Calculated properties

| crystal | case | functional | minimum C-Mo distance from the solute [Å] | Bader charge of the carbon solute [e] | atomic volume of the C solute (Voronoi) [Å^3] |
|---|---|---|---|---|---|
| C at the Mo Σ3 (112) symmetric tilt GB with [1-10] tilt axis (bcc) | optimal segregation site, A = 0.73 nm² per solute atom | r²SCAN | 2.04 | -1.56 | 9.3 |